Relaxed structures from a DFT study of an As dangling bond (backed by two Ga and one As) near the interface of Al2O3 on As-terminated GaAs(001)

They can include metastable forms and reference structures, such as a clean host or a free molecule. Learned potentials proposed many of the starting structures, and made any amorphous part.

A reaction's end (Al56As56Ga48H4O78), relaxed in HSE06:
242
Lattice="11.3358 0 0 0 11.3358 0 -0.0883 -0.3394 31.3893" pbc="T T T"
As 9.565 3.444 0.192
As 3.627 3.547 0.266
As 1.133 6.544 0.292
As 7.531 7.336 0.333
As 0.851 0.404 0.394
H 0.065 5.491 0.535
As 10.313 10.042 0.554
As 4.843 10.16 0.735
As 6.542 0.588 0.93
Ga 8.542 5.323 1.473
Ga 11.169 2.52 1.718
Ga 2.71 5.285 1.716
Ga 5.365 2.693 1.767
Ga 0.029 8.074 1.83
Ga 5.876 8.181 1.896
Ga 2.743 11.019 1.904
Ga 8.559 10.943 2.093
As 7.053 3.971 3.051
As 4.227 6.743 3.091
As 1.33 3.863 3.199
As 9.834 6.696 3.166
As 9.922 1.143 3.345
As 4.118 1.167 3.301
As 1.425 9.49 3.279
As 7.125 9.542 3.472
Ga 5.632 5.325 4.55
Ga 8.396 2.567 4.626
Ga 11.262 5.297 4.608
Ga 2.709 2.532 4.728
Ga 2.85 8.072 4.66
Ga -0.011 10.96 4.686
Ga 5.591 11.037 4.697
Ga 8.527 8.052 4.759
As 1.363 1.048 6.128
As 7.036 1.11 6.079
As 4.215 3.942 6.052
As 9.844 3.92 6.078
As 1.382 6.682 6.058
As 7.015 6.679 6.093
As 9.92 9.541 6.111
As 4.202 9.558 6.082
Ga 5.608 2.514 7.495
Ga 11.254 2.471 7.504
Ga 2.796 5.306 7.519
Ga 8.439 5.298 7.532
Ga -0.004 8.118 7.507
Ga 5.627 8.145 7.5
Ga 2.792 10.965 7.534
Ga 8.463 10.983 7.489
As 4.219 1.071 8.921
As 9.864 1.051 8.941
As 1.364 3.869 8.923
As 7.026 3.887 8.947
As 4.208 6.74 8.934
As 9.877 6.727 8.918
As 1.38 9.534 8.943
As 7.05 9.558 8.917
Ga 11.278 5.295 10.336
Ga 5.645 10.995 10.341
Ga 2.787 2.458 10.362
Ga 8.444 2.468 10.363
Ga 5.63 5.329 10.359
Ga 2.786 8.129 10.378
Ga 8.457 8.13 10.355
Ga 11.283 10.942 10.355
As 4.215 9.581 11.746
As 1.375 1.01 11.766
As 7.065 1.044 11.798
As 4.204 3.922 11.759
As 9.828 3.925 11.77
As 1.363 6.679 11.773
As 7.061 6.712 11.811
As 9.855 9.533 11.792
Ga 11.25 2.46 13.097
Ga 5.663 2.537 13.151
Ga 2.778 5.287 13.236
Ga 11.244 8.057 13.182
Ga 5.623 8.174 13.156
Ga 2.812 10.949 13.227
Ga 8.449 5.301 13.316
Ga 8.474 10.958 13.257
As 4.237 1.16 14.543
As 1.345 3.779 14.548
As 9.938 1.073 14.59
As 4.217 6.782 14.602
As 1.388 9.402 14.564
As 7.007 9.517 14.648
As 7.014 3.855 14.735
As 9.934 6.672 14.754
Ga 0.111 10.946 15.919
Ga 5.626 11.086 15.953
Ga 8.525 2.414 16.131
Ga 2.798 2.483 16.057
Ga 0.004 5.08 16.112
Ga 5.426 5.246 16.057
Ga 2.692 7.972 16.133
Ga 8.503 8.17 16.11
As 9.534 10.122 17.11
As 3.652 10.14 17.168
As 1.84 0.565 17.435
As 3.706 4.28 17.534
As 7.027 6.657 17.494
As 7.028 0.988 17.575
As 10.107 3.561 17.572
As 1.851 6.008 17.569
H 5.941 2.075 17.774
Al 8.69 5.216 18.576
H 10.941 7.633 19.066
Al 10.015 9.944 19.36
Al 4.291 10.295 19.474
O 9.757 6.184 19.654
Al 6.382 7.409 19.68
O 10.976 8.305 19.769
O 5.114 8.766 20.007
O 5.328 0.326 20.081
O 8.414 10.165 20.104
Al 7.274 0.176 20.228
O 2.747 2.008 20.236
O 8.213 4.395 20.17
O 2.318 7.604 20.187
O 2.642 10.377 20.186
Al 1.522 0.595 20.354
O 5.518 3.274 20.417
Al 1.609 5.904 20.413
O 5.137 6.28 20.433
Al 1.333 9.139 20.362
O 0.092 10.585 20.367
O 8.273 1.638 20.55
Al 4.464 1.833 20.545
O 0.368 4.613 20.549
O 0.276 1.939 20.593
O 2.871 4.665 20.736
Al 3.99 7.596 20.705
Al 7.276 3.109 20.818
O 7.703 7.768 20.784
Al 1.554 3.281 20.899
Al 9.934 4.742 20.877
Al 9.463 7.371 20.962
Al 4.601 4.715 21.102
Al 9.998 1.671 21.273
Al 7.868 9.286 21.825
O 9.634 8.879 22.007
O 9.724 3.275 22.054
O 9.693 6.027 22.132
O 1.067 9.022 22.104
O 7.213 10.952 22.081
O 1.817 0.6 22.235
O 4.422 1.734 22.318
O 1.382 6.346 22.291
Al 10.962 10.099 22.322
O 10.146 0.354 22.423
O 3.806 7.736 22.431
O 7.037 2.955 22.59
O 1.504 3.437 22.819
O 4.852 4.55 22.827
Al 2.083 7.852 22.933
O 4.197 10.267 22.928
Al 3.451 0.406 22.983
O 6.709 8.557 23.162
Al 4.963 8.827 23.263
Al 5.464 2.651 23.418
Al 8.598 3.081 23.41
Al 1.393 1.794 23.488
Al 1.345 5.093 23.527
Al 7.509 0.243 23.717
Al 9.542 5.954 23.857
O 11.166 10.246 24.127
O 8.669 1.54 24.168
O 6.025 0.966 24.339
Al 10.053 0.367 24.446
O 8.53 4.529 24.369
O 8.792 7.419 24.417
O 2.772 1.155 24.452
O 0.004 1.694 24.484
O 11.147 5.439 24.507
O 2.741 5.634 24.51
O 8.648 10.41 24.509
Al 4.609 5.081 24.561
O 2.06 8.448 24.594
Al 6.752 7.693 24.814
O 5.001 3.356 24.932
O 4.944 8.257 24.928
O 6.322 5.959 25.012
Al 9.141 8.905 25.321
Al 0.785 9.476 25.331
Al 7.539 4.926 25.84
Al 3.47 9.02 25.763
O 4.256 10.609 25.915
Al 5.606 0.391 25.969
Al 2.863 0.544 26.135
Al -0.005 1.963 26.235
Al 10.863 5.085 26.294
Al 2.691 6.053 26.307
O 7.611 8.514 26.255
O 10.744 8.762 26.271
O 1.932 10.319 26.296
O 4.115 5.062 26.415
O 10.32 0.514 26.454
O 10.656 3.453 26.632
O 9.07 5.632 26.614
Al 4.749 3.426 26.708
O 4.447 1.535 26.797
O 1.674 1.812 26.804
O 6.977 0.071 26.899
O 1.093 5.639 26.935
O 3.138 7.694 26.922
O 6.573 3.889 26.96
Al 7.753 8.396 27.987
Al 11.136 8.735 28.086
Al 10.316 0.38 28.231
O 3.848 3.195 28.382
Al 8.888 5.612 28.394
Al 1.603 2.329 28.538
O 7.482 6.73 28.5
Al 6.932 0.151 28.613
O 9.436 8.647 28.606
O 0.206 10.405 28.633
Al 4.439 1.431 28.708
O 11.117 1.863 28.75
Al 6.811 3.588 28.733
O 1.029 7.633 28.661
Al 2.954 7.717 28.723
O 8.487 4 28.913
O 10.553 5.444 28.865
Al 1.036 5.739 28.872
O 5.129 -0.219 28.979
O 6.244 1.937 28.96
O 2.899 5.911 29.044
O 8.798 0.051 29.076
O 2.638 0.935 29.063
O 1.093 3.891 29.179
O 7.129 9.55 29.195
O 4.849 7.809 29.264
O 2.933 9.444 29.349
Al 10.557 3.586 29.395
O 5.673 4.89 29.402
Al 3.909 4.508 29.61
Al 1.752 10.772 29.561
Al 6.13 6.594 29.733
Al 4.745 9.563 29.721
Al 8.815 9.778 29.926
H 6.835 0.416 30.863
